DFT results

| compound | space group | method | density of electronic states g(E) within roughly 0.2 eV on either side of the Fermi level [states/eV per atom] | average v$_F$ [10⁵ m/s] | near-E$_F$ spin polarization [%] | largest local spin magnetic moment μ$_{spin}$ [μ_B] |
|---|---|---|---|---|---|---|
| Fe2NiSi | F-43m | DFT (LDA) | 1.121 | 2.491 | -48.32 | 2.318 |